Formula & Symmetry & Case & Method & Remark & Result \\
\hline
B19 TiPt & - & - & PBEsol+DMFT & - & largest local d moment surviving at long times in the paramagnet 0.219 μ_B; highest instantaneous on-site magnetic moment of the d electrons 1.614 μ_B; quasiparticle mass enhancement 1.208 \\
Cu1 Ni2 Pt2 Ru3 & Fmmm & (001) plane strained biaxially by -2% & PBEsol+DMFT & - & largest local d moment surviving at long times in the paramagnet 0.354 μ_B; highest instantaneous on-site magnetic moment of the d electrons 1.592 μ_B; quasiparticle mass enhancement 1.340 \\
C4 Hf1 Nb2 W1 & Pmmm & - & PBEsol+DMFT & - & largest local d moment surviving at long times in the paramagnet 0.000 μ_B; highest instantaneous on-site magnetic moment of the d electrons 1.653 μ_B; quasiparticle mass enhancement 1.033 \\
Mg4Mn4Si3Ge & I4mm & - & PBEsol+DMFT & not the ground state & largest local d moment surviving at long times in the paramagnet 2.204 μ_B; highest instantaneous on-site magnetic moment of the d electrons 2.762 μ_B \\
CaCoAgGe2 & F222 & - & PBEsol+DMFT & - & largest local d moment surviving at long times in the paramagnet 0.680 μ_B; highest instantaneous on-site magnetic moment of the d electrons 1.517 μ_B; quasiparticle mass enhancement 1.908 \\
Ni1 Sn4 & I4/mmm & - & PBEsol+DMFT & - & largest local d moment surviving at long times in the paramagnet 0.051 μ_B; highest instantaneous on-site magnetic moment of the d electrons 0.945 μ_B; quasiparticle mass enhancement 1.076 \\
Sc2CoIn & P4/mmm & -0.5% biaxial strain in the (100) plane & PBEsol+DMFT & - & largest local d moment surviving at long times in the paramagnet 0.588 μ_B; highest instantaneous on-site magnetic moment of the d electrons 1.521 μ_B; quasiparticle mass enhancement 1.754 \\
Au1 Mo1 Zr2 & Fm-3m & (001) plane strained biaxially by +1% & PBEsol+DMFT & - & largest local d moment surviving at long times in the paramagnet 0.100 μ_B; highest instantaneous on-site magnetic moment of the d electrons 1.694 μ_B; quasiparticle mass enhancement 1.032 \\
Cu1 Ni1 Sb2 Sr2 & P-6m2 & (0001) plane strained biaxially by -2.4% & PBEsol+DMFT & - & largest local d moment surviving at long times in the paramagnet 0.197 μ_B; highest instantaneous on-site magnetic moment of the d electrons 0.920 μ_B; quasiparticle mass enhancement 1.443 \\
O1 V1 & P4/nmm & - & PBEsol+DMFT & - & largest local d moment surviving at long times in the paramagnet 0.527 μ_B; highest instantaneous on-site magnetic moment of the d electrons 1.795 μ_B; quasiparticle mass enhancement 1.776 \\
Au1 Co2 Fe2 Ti1 & Imm2 & - & PBEsol+DMFT & - & largest local d moment surviving at long times in the paramagnet 1.836 μ_B; highest instantaneous on-site magnetic moment of the d electrons 2.362 μ_B \\
C2 Nb2 Ta1 W1 & P3m1 & - & PBEsol+DMFT & - & largest local d moment surviving at long times in the paramagnet 0.061 μ_B; highest instantaneous on-site magnetic moment of the d electrons 1.685 μ_B; quasiparticle mass enhancement 1.045 \\
Co1 Mn2 Ni3 & P3m1 & - & PBEsol+DMFT & - & largest local d moment surviving at long times in the paramagnet 2.857 μ_B; highest instantaneous on-site magnetic moment of the d electrons 3.224 μ_B \\
Al1 V1 W1 & Cmcm & - & PBEsol+DMFT & - & largest local d moment surviving at long times in the paramagnet 0.120 μ_B; highest instantaneous on-site magnetic moment of the d electrons 1.787 μ_B; quasiparticle mass enhancement 1.130 \\
Ni2 Pt7 & P-31m & under biaxial strain of +2.4% in the (11-20) plane, other dimensions fixed & PBEsol+DMFT & - & largest local d moment surviving at long times in the paramagnet 0.633 μ_B; highest instantaneous on-site magnetic moment of the d electrons 1.071 μ_B; quasiparticle mass enhancement 1.586 \\
Ni2 P1 & I4/mcm & at 8 GPa & PBEsol+DMFT & - & largest local d moment surviving at long times in the paramagnet 0.054 μ_B; highest instantaneous on-site magnetic moment of the d electrons 0.969 μ_B; quasiparticle mass enhancement 1.235 \\
MgScNi4 & F-43m & - & PBEsol+DMFT & - & largest local d moment surviving at long times in the paramagnet 0.098 μ_B; highest instantaneous on-site magnetic moment of the d electrons 0.989 μ_B; quasiparticle mass enhancement 1.494 \\
ordered Sr$_{0.5}$Ca$_{1.5}$Rh$_{3}$Mg & R3m & - & PBEsol+DMFT & - & largest local d moment surviving at long times in the paramagnet 0.103 μ_B; highest instantaneous on-site magnetic moment of the d electrons 1.062 μ_B; quasiparticle mass enhancement 1.197 \\
Fe9 Ge1 & C2/m & - & PBEsol+DMFT & - & largest local d moment surviving at long times in the paramagnet 2.248 μ_B; highest instantaneous on-site magnetic moment of the d electrons 2.567 μ_B \\
Cu4 Ir1 Ni1 & P4/mmm & - & PBEsol+DMFT & - & largest local d moment surviving at long times in the paramagnet 0.219 μ_B; highest instantaneous on-site magnetic moment of the d electrons 0.998 μ_B; quasiparticle mass enhancement 1.237 \\
ordered W$_{0.5}$Mo$_{0.5}$Pt & Pmm2 & - & PBEsol+DMFT & - & largest local d moment surviving at long times in the paramagnet 0.098 μ_B; highest instantaneous on-site magnetic moment of the d electrons 1.740 μ_B; quasiparticle mass enhancement 1.043 \\
Hf2TiVN & P4/mmm & - & PBEsol+DMFT & - & largest local d moment surviving at long times in the paramagnet 1.129 μ_B; highest instantaneous on-site magnetic moment of the d electrons 2.238 μ_B; quasiparticle mass enhancement 1.706 \\
Bi1 C1 La1 Ni2 & Cmcm & - & PBEsol+DMFT & - & largest local d moment surviving at long times in the paramagnet 0.056 μ_B; highest instantaneous on-site magnetic moment of the d electrons 1.030 μ_B; quasiparticle mass enhancement 1.189 \\
TiIrAg2 & P4/mmm & - & PBEsol+DMFT & - & largest local d moment surviving at long times in the paramagnet 0.456 μ_B; highest instantaneous on-site magnetic moment of the d electrons 1.642 μ_B; quasiparticle mass enhancement 1.345 \\
Ni1 Pd4 & I4/mmm & - & PBEsol+DMFT & - & largest local d moment surviving at long times in the paramagnet 0.668 μ_B; highest instantaneous on-site magnetic moment of the d electrons 1.073 μ_B; quasiparticle mass enhancement 1.620 \\
Mn2 Si1 W1 & Fm-3m & - & PBEsol+DMFT & - & largest local d moment surviving at long times in the paramagnet 0.112 μ_B; highest instantaneous on-site magnetic moment of the d electrons 1.771 μ_B; quasiparticle mass enhancement 1.225 \\
Cu1 F2 Na1 & R-3m & - & PBEsol+DMFT & - & largest local d moment surviving at long times in the paramagnet 0.007 μ_B; highest instantaneous on-site magnetic moment of the d electrons 0.328 μ_B \\
rock-salt NbC & - & under biaxial strain of +2% in the (110) plane, other dimensions fixed & PBEsol+DMFT & - & largest local d moment surviving at long times in the paramagnet 0.055 μ_B; highest instantaneous on-site magnetic moment of the d electrons 1.656 μ_B; quasiparticle mass enhancement 1.062 \\
Ge3 Ni1 Se2 Te2 & Cm & keeping the SnGe$_{3}$Se$_{2}$Te$_{2}$ lattice & PBEsol+DMFT & - & largest local d moment surviving at long times in the paramagnet 0.432 μ_B; highest instantaneous on-site magnetic moment of the d electrons 1.041 μ_B; quasiparticle mass enhancement 1.529 \\
L12 TiNi3 & Pm-3m & - & PBEsol+DMFT & - & largest local d moment surviving at long times in the paramagnet 0.110 μ_B; highest instantaneous on-site magnetic moment of the d electrons 1.611 μ_B; quasiparticle mass enhancement 1.192 \\
O4 Pd1 Ru1 & Cmmm & - & PBEsol+DMFT & - & largest local d moment surviving at long times in the paramagnet 1.567 μ_B; highest instantaneous on-site magnetic moment of the d electrons 2.109 μ_B \\
Be4ZrTi & Immm & -1% biaxial strain in the (001) plane & PBEsol+DMFT & - & largest local d moment surviving at long times in the paramagnet 0.175 μ_B; highest instantaneous on-site magnetic moment of the d electrons 1.717 μ_B; quasiparticle mass enhancement 1.095 \\